gas-phase cleavage of the parent ion BaF2⁺ into the fragment ion BaF⁺ and atomic F / ωB97M-V//ωB97X-D3(BJ) (remark: not checked against measurements) / 0 K dissociation energy 0.67 eV
SbMe3 adsorbed on α-cristobalite SiO2(101) with 4.9 single silanols per nm², molecularly adsorbed at 0.61 per nm² / RPBE-D3//r2SCAN+rVV10 (remark: the same calculation in r2SCAN+rVV10 missed its lab check) / adsorption energy (negative if bound) -0.45 eV
a-InGaZnO (In:Ga:Zn = 2:1:2), O atom (bonded to 1 Ga and 2 Zn; 2.16 Å from the defect) at interstitial H (charge -1; as a hydroxyl; nearest metals Ga at 2.5 Å, Ga at 2.6 Å, Zn at 2.7 Å, Zn at 2.7 Å and Zn at 3.0 Å) / HSE06 on r2SCAN geometries (remark: such values missed their lab check; a learned potential made the glass; it may ionize in a larger cell; metals trap two of the electrons, and in HSE06 such forms are almost never as stable as charge +1; includes a lasting rearrangement of the glass) / ¹⁷O quadrupolar coupling constant C_Q 5.29 MHz
bare TiN(100) surface, reaction [CHO2]* + MoCl5 → Cl* + [CHO2]MoCl4* at a full inhibitor layer of HCOOH (bound by HCOOH → CHO2* + ½ H2; 5.6 per nm²), 1.78 nm² surface unit cell / r2SCAN+rVV10 (remark: not checked against measurements; its electronic state is in doubt) / adsorbed-product state energy with respect to the isolated reactants -1.61 eV
Si(001)-2×1 with all other surface sites capped by H, band of the Si-Cl stretch of Cl bonded to Si (mixed with the motion of the slab's own bonds; one mode per cell) at the reacting site before the step Cl* + H* → HCl(g) (with both atoms from the first of two neighbouring top atoms that aren't dimerised (SiH-Cl and SiH-H); each site atom also has an outer H), 2.4 nm² supercell / PBEsol (remark: not checked against measurements; rough, from few k-points) / infrared intensity per cell, sum of the two in-plane polarizations 8.0 km/mol
interstitial H in amorphous In2O3, 180-atom sample no. 4 / HSE06 (remark: a learned potential made the glass; the activation energy is too high, to judge by measurements) / long-range migration enthalpy Em from the ground-state site, q = +1 1.38 eV
bare (100)-oriented copper surface, ordered monolayer of the carboxylic acid C7H6O2 (R-COOH → RCOO* + ½ H2, R = phenyl), 5.26 molecules/nm², 2 per cell / r2SCAN+rVV10 on rev-vdW-DF2 geometries (remark: this kind of calculation missed its lab check; such changes were mostly too negative) / ΔΦ -1.33 eV
bare rutile SnO2(110), ordered monolayer of the thiol C8H18S (R-SH → RS* + H*, R = octyl, H* on a surface anion), 2.33 molecules per nm², 1 per cell / rev-vdW-DF2 (remark: sensitive to the slab's thickness) / tail gauche bond count 0 per cell / mean molecule–substrate bond count 1 per molecule / adsorbate–substrate bond distance r(S–Sn) 2.48 Å
platinum dialuminide (Fm-3m), Al-rich by 0.2 at.% / PBEsol + dilute-defect thermodynamics (remark: the same calculation in r2SCAN missed its lab check on diffusion in compounds; a lower path may exist) / effective activation energy for Pt vacancy-mediated diffusion at 300 °C (formation + migration) 3.58 eV / Q_eff (300 °C, Al antisite-vacancy pair, formation + migration) 3.14 eV / Q_eff (300 °C, Pt antisite-vacancy pair, formation + migration) 7.10 eV
gas-phase reaction Ta(NMe2)4 → Ta(NMe2)3 + NMe2 / a collision-limit estimate on ωB97M-V//PBE0-D3(BJ) (remark: not checked against measurements) / log₁₀ of the upper-bound high-pressure-limit rate coefficient in s⁻¹ at 200 °C -19.1 / log₁₀ of the upper-bound high-pressure-limit rate coefficient in s⁻¹ at 300 °C -12.4 / log₁₀ of the upper-bound high-pressure-limit rate coefficient in s⁻¹ at 400 °C -7.7
gas-phase reaction AlH2(NMe2) → AlH2 + NMe2 / PBE0-D3(BJ) / reactant Al-N distance to the leaving group 1.771 Å / overall Wiberg-Mayer bond order between the leaving ligand and the rest of the complex 0.98 / relaxed force constant of the dissociating bond 389 N/m / q_Bader(LG), reactant (LG = leaving group) -0.79 e / vertical electronic dissociation energy (unrelaxed fragments) 396 kJ/mol
ionization of neutral WO2(H3SiO4)(OH)(H2O)2 in water yielding the WO3(H3SiO4)⁻ anion, H⁺ and 2 H2O, ligand, in any protonation state: silicate / PBE0-D3(BJ)/SMD//B3LYP-D4 with no outer waters and a literature proton hydration energy (remark: the same calculation in ωB97M-V/SMD missed its lab check; the method's mean absolute error on like measurements is 4.1 log units) / acid ionization constant (pK_a) at 25 °C 1.3
Hf0.5Zr0.5O2, tetragonal, S.G. P42/nmc, 6.25% of cation sites occupied by Ce, epitaxially strained to the (001) plane of the polar phase at -2% biaxial strain, in its own lowest-energy orientation, single Hf15Zr15Ce2O64 SQS / r2SCAN+rVV10 / average Bader charge of Ce 2.41 e / average Bader charge of Hf 2.73 e / average Bader charge of Zr 2.70 e / average Bader charge of O -1.35 e
titanium(IV) fluoride (Pnma) / RPBE//rev-vdW-DF2 (remark: not checked against measurements; has imaginary modes) / harmonic formation free energy at 200 °C relative to solid Ti and gaseous F2 at 1 bar -2.950 eV atom⁻¹ / harmonic formation free energy at 300 °C relative to solid Ti and gaseous F2 at 1 bar -2.889 eV atom⁻¹ / harmonic formation free energy at 400 °C relative to solid Ti and gaseous F2 at 1 bar -2.829 eV atom⁻¹
amorphous InGaZnO4, O atom (bonded to 2 Ga and 2 Zn; to 1 Ga and 2 Zn without the defect; 3.00 Å from the defect) at interstitial H (charge -1; as a hydroxyl; nearest metals Zn at 2.3 Å, Ga at 2.5 Å, Zn at 2.8 Å, Ga at 2.9 Å and Ga at 3.2 Å) / HSE06 on r2SCAN geometries (remark: such values missed their lab check; a learned potential made the glass; it may ionize in a larger cell; metals trap two of the electrons, and in HSE06 such forms are almost never as stable as charge +1; includes a lasting rearrangement of the glass) / ¹⁷O quadrupolar coupling constant C_Q -2.15 MHz
reaction Mg(SiH3)Cl(g) + e⁻ → Mg(SiH3)⁻(g) + Cl(g) / CCSD(T)//ωB97X-D3(BJ) (remark: not checked against measurements) / thermodynamic energy threshold E_thr at 0 K 3.56 eV
electron-attachment-induced cleavage of vapor-phase CF3I into neutral CF2I and the atomic fluorine anion / r2SCAN-D4//ωB97X-D3(BJ) (remark: not checked against measurements) / thermodynamic energy threshold E_thr at 0 K 1.69 eV
bare (111)-oriented iridium surface, P atom (in PH2; bonded to 2 H, and to 2 Ir of the surface) of reacted PH3 (split into PH2 (on Ir) and H (on Ir)), at a coverage of 0.98/nm² / r2SCAN+rVV10 (remark: other products may be lower) / bond length d(P-H) 1.41 Å / shortest P(adsorbate)–Ir(surface) bond length 2.25 Å / max. P-Ir bond length (adsorbate-substrate) 2.27 Å / height h above the top non-H atom of the adsorbate-free slab 1.9 Å
iridium monosilicide (Pnma), Ir randomly substituted for Si, Si-site fraction 12%, overall site fraction 6.0/100 / PBEsol (remark: a cell changed shape, which a film might not allow) / DOS at EF 0.44 states/(eV atom)
gas-phase dissociation ZrCl3(NEtMe)⁺ → ZrCl2(NEtMe) + Cl⁺ / ωB97M-V//ωB97X-D3(BJ) (remark: not checked against measurements) / 0 K dissociation energy 9.56 eV
individual Ru ad-atom on Ru(0001) whose topmost layer has one in four atoms replaced by Cu / r2SCAN+rVV10 (remark: this method missed its lab check on metal adatoms; the slab's magnetism may be an artefact; the added element's arrangement is assumed) / adatom binding energy relative to the free atom (negative = bound) -5.540 eV
4-layer WS2 with AbA BcB AbA BaB stacking, anion positions in capital letters, lowest atomic plane first / LDA (remark: not checked against measurements) / electrostatic potential offset of layer 2 relative to layer 1 (averaged over each layer's atoms, layers labelled from the bottom) -65.6 mV / electrostatic potential offset of layer 3 relative to layer 2 (averaged over each layer's atoms, layers labelled from the bottom) 76.9 mV / electrostatic potential offset of layer 4 relative to layer 3 (averaged over each layer's atoms, layers labelled from the bottom) -12.3 mV
gaseous Sn(OH)4, name: tetrahydroxotin / binary-encounter-Bethe (BEB) theory on Hartree-Fock orbitals with an ωB97M-V threshold (remark: not checked against measurements) / σ_ion (total, electron impact, 100 eV) 9.72 Å² / σ_ion (total, electron impact, 200 eV) 8.33 Å² / σ_ion (total, electron impact, 500 eV) 5.19 Å² / σ_ion (total, electron impact, 1000 eV) 3.22 Å²
H2* on Si-terminated NiSi2(111) / detailed balance with unit sticking on rev-vdW-DF2 (remark: this method missed its lab check on binding energies) / log10 k_des (s⁻¹) at 200 °C 11.3 / log10 k_des (s⁻¹) at 300 °C 11.2 / log10 k_des (s⁻¹) at 400 °C 11.1
beta-Si3N4 (0001) with 6.0 OH and 6.0 NH groups per nm², HfCl4 adsorbed, 1.50 nm² slab cell, gas phase at 10 Pa / transition-state theory on r2SCAN+rVV10 (remark: not checked against measurements; includes a surface proton's move; the slab has a lower form) / log10 of the equilibrium fractional coverage by the intact molecule at 250 °C, ignoring reactions -0.2
gaseous PtCl4⁻, doublet, anion of: platinum tetrachloride / ωB97X-D3(BJ) / Hirshfeld charge q(Pt) 0.34 e / minimum Hirshfeld charge on a single Cl atom -0.40 e / Hirshfeld charge of the most positive chlorine atom -0.27 e / Hirshfeld spin population ρ_spin(Pt) 0.66 / lowest Hirshfeld spin population among the chlorine atoms -0.01 / maximum Hirshfeld spin population ρs(Cl) 0.18
(100) surface of Si0.5Ge0.5 in the 2×1 reconstruction with one Cl at each end of every dimer, etch step Cl2(g) → Cl (on the site's neighbour Ge and the site's own Ge) + Cl (on the site's own Ge), with the surface's Ge-Ge parted (the first reaction of Cl2 near the Ge-Si back bond of (*Ge)(*Si)GeCl2; once the site has reacted with 1 Cl2), at a site with one Ge that starts bonded to Cl at 2.18, Cl at 2.27, Si at 2.44 and Ge at 2.52 Å, 1.22 nm² cell / r2SCAN+rVV10 (remark: includes the strain of a crowded layer; one random arrangement of the alloy; so low a frequency is only rough) / ν_imag(TS) (lower bound) 36 1/cm
amorphous Ta2O5 with 4.7 OH per nm², butylphosphonic acid adsorbed, 1.27 nm² cell / ωB97M-V//r2SCAN+rVV10 (remark: not checked against measurements; one patch of a glass that a learned potential made; the slab has a lower form) / adsorption energy for molecular (undissociated) adsorption, negative if favourable -2.26 eV
the aqueous oxidation of the Si-Ge bond of SiH3-GeH3 (a cluster model of SiGe) by HO2⁻, 3 further explicit waters, etchant at 1 mol/L, multistep oxidation / LC-ωPBE-D3(BJ)/SMD//B3LYP-D4 (remark: this method missed its lab check; the change with temperature is unreliable; ωB97M-V's barriers for Ge and SiGe are far above those from measured etch rates) / log₁₀(k_TST/s⁻¹) per bond (80 °C, [etchant] = 1 M) 0.9
Mn (single atom) / free-standing pristine 1L 1T-TiS2, adsorbed state, relaxed / r2SCAN+rVV10 (remark: this method missed its lab check) / perpendicular distance from the mid-plane of the sheet 2.40 Å
Re (P63/mmc), Co on Re's site / optB86b-vdW on r2SCAN geometries (remark: not checked against measurements) / dissolution energy of Co, referenced to bulk Co 0.07 eV
one Br atom filling a single Ni vacancy 4.0 Å beneath the Ni/Si-terminated (111) facet of NiSi, crystal axes b, a, c in order of increasing length / rev-vdW-DF2 (remark: this method missed its lab check on pure metals; metastable, as a structure with a displaced host atom lies over 1 eV lower) / ΔE_sub for μ(Br) = E(HBr gas) − ½ E(H2 gas) and μ(Ni) = E(FM solid Ni) 5.16 eV